Computed values

compound	symmetry	case	theory	density of states within about 0.2 eV of the Fermi level [states/eV per atom]	energy relative to the unstrained cell [meV/atom]	uniaxial stress, positive in tension [GPa]
tetragonal CdZnAg2Au4	I4/mmm	+3% axial strain along [110] at fixed cross-section	r2SCAN meta-GGA	0.279	5.468	3.250